Formula & Space group & System & Method & Magnetic moment [μ_B/atom] \\
\hline
tetragonal Sr$_2$CoOsO$_6$ & - & (100) surface plane, 8.2 Å thick & r2SCAN & 0.62 \\
Ti5V3C2N2 & Cm & (010) surface, 6.8 Å film & SOGGA & 0.17 \\